formula  case  theory  result
gas-phase reaction CuCl → Cu + Cl  -  PBE0-D3(BJ)  bond dissociation enthalpy, ΔH_298 357.9 kJ mol⁻¹; reaction entropy ΔS<sub>r</sub> (298 K, 1 bar) 94 J/(mol K)
[In(C<sub>6</sub>H<sub>5</sub>O<sub>7</sub>)(H<sub>2</sub>O)<sub>3</sub>](aq)  octahedral, singlet, ligand bound by 1 alcohol O and 2 carboxyl O, protonated at carboxyl O; ligand, in any protonation state: citrate  B3LYP-D4/C-PCM with no outer waters  highest normal-mode frequency (harmonic) 3793 1/cm